At the HSEsol level, Ti₂NbGa₂ (#127) shows a calculated band gap of 0.00 eV.
According to r2SCAN+rVV10, Pt₂ZrS₃Te₃ (#156) (on the lattice of Hf2ZrS3Te3) has a calculated band gap of 0.00 eV.
According to PBEsol, InGaAl2BAs5 (Cm) has a calculated band gap of 0.37 eV.
According to rMS-RPBEl, ordered Rb₁.₅Cs₀.₅AgBi (#6) has a calculated band gap of 0.83 eV.
At the evGW0@r2SCAN level, Ag₂ZnSiSSe₃ (#8) (-2.4% biaxial strain in the (001) plane) shows a calculated band gap of 2.01 eV.
At the PBEsol+DMFT level, Hf₂MnPt₉ (#139) (remark: not the ground state) shows a calculated band gap of 0.00 eV.
According to HSE06, K₂ZrTaN₆ (#123) (P4/mmm order with 33% unlike pairs) has a calculated band gap of 0.00 eV.
At the r2SCAN+rVV10 level, HfPoSe₄ (#10) shows a calculated band gap of 1.38 eV.
According to HSE06, ordered CoCl₀.₅I₂.₅ (#38) has a calculated band gap of 1.28 eV.
According to HSE06, YCuS₂ (#166) has a calculated band gap of 3.06 eV.
According to HSE06, RuAgP (#216) has a calculated band gap of 0.00 eV.
According to r2SCAN+D3(BJ), C4H6Cl10Ge4 (P-1) has a calculated band gap of 4.38 eV.
According to HSE06, thortveitite-type indium disilicate has a calculated band gap of 4.71 eV.
According to HSE06, ReNi4 (I4/m) has a calculated band gap of 0.00 eV.
At the r2SCAN level, YSc₂In₂N₅ (#160) (+1.5% uniaxial strain along [0001], other dimensions held) shows a calculated band gap of 1.08 eV.
According to HSE06+D3(BJ), C₂H₆Mg (#14) has a calculated band gap of 3.59 eV.